DFT results

r2SCAN with a full core hole predicts that an O atom (of a hydroxyl; neighbours In at 2.09 Å (which has 5 O), Zn at 2.09 Å (4 O), In at 2.27 Å (6 O); H at 1.001 Å; 1.0 Å from the defect) at interstitial H (charge +1; as a hydroxyl; nearest metals In at 2.4 Å, In at 2.7 Å, Zn at 2.8 Å, Ga at 2.8 Å and In at 2.9 Å) in amorphous InGaZnO4 (1 eV broadening, energy scale calibrated to ZnO's measured peak) (remark: not checked against measurements; a learned potential made the glass) has an O K-edge absorption intensity at the top of peak 1 of 3 (as a cross section) of 1.12 Mb, a peak absorption cross section at the oxygen K edge (2nd peak out of 3) of 0.60 Mb and a peak absorption cross section σ<sub>peak</sub> at the oxygen K edge (3rd peak out of 3) of 0.40 Mb.